{"formula": "Al6PAs2Sb3", "sg": "Pm", "case": "neutral As monovacancy (V_As) (site 1 of 2), calculated in a cell of 48 atoms", "xc": "PBEsol", "remark": "doubtful", "net μ_spin per cell [μB]": 0.250, "maximum site-projected spin moment [μB]": 0.019}
{"formula": "Sc2GaN3", "sg": "Immm", "case": "Si-on-N substitution (Si_N) (site 1 of 2), 6.67% Si substitution", "xc": "PBE", "remark": "doubtful: the moment doesn't fit the electron count, so bands are partly filled on this k-mesh", "net μ_spin per cell [μB]": 0.703, "maximum site-projected spin moment [μB]": 0.125}